DFT results

DFT-r2SCAN predicts that cubic Ru₂CaBaO₆ (Fm-3m) (remark: doubtful: the cell and its end members may not have kept one structure) has a mixing energy relative to BaRuO₃ and CaRuO₃ in the Pm-3m structure of 16.30 meV per atom.